Computed values

When LaB (No. 63) is calculated with r2SCAN+rVV10, the net magnetic moment is 0.0 μB per atom.